Lu₅Co₆Ni₅ (space group R3̄m)
functional: r²SCAN
E_f: -0.3 eV per atom

Tm3Pd3Ga8 (space group Immm), (110) surface
functional: r²SCAN
E_surf: 1.5 J/m^2

Sr3AlO4F (space group I4/mcm)
functional: an estimate of Ce³⁺'s light (r2SCAN+U ΔSCF and a learned potential's force constants)
estimated Ce³⁺ Stokes shift: 0.13 eV
estimated bandwidth of each component of the Ce³⁺ emission doublet at 300 K: 147 meV

Na₄LiCu₅O₆F₂ (space group P2₁/m)
functional: r²SCAN
volumetric mass density: 4.50 g/cc
energy above the lowest-energy combination of other phases: 36 meV atom⁻¹
cohesive energy: 3.92 eV per atom
total density of states (TDOS) at E_F: 0.13 per eV per atom

(001)-oriented Mn₅FeCo₆ surface (space group Cmmm)
functional: r²SCAN
E_surf: 2.3 J/m^2

Pt₂Hf₇N₆ (space group P6₃/mmc)
functional: r²SCAN
E_f: -1.5 eV per atom

HgZn₂Be₂S₅ (space group P2₁)
functional: r2SCAN+rVV10
theoretical VBM–CBM gap: 2.7 eV

CsHf2Ta5Bi (space group P4/nmm)
functional: r2SCAN+rVV10
average surface energy γ_avg of the Wulff particle: 0.34 J/m^2
area fraction of the dominant facet family in the Wulff shape: 86 %
flatness of the equilibrium crystal shape: 11.14
elongation of the Wulff shape: 1
degree of sphericity of the equilibrium crystal habit: 0.42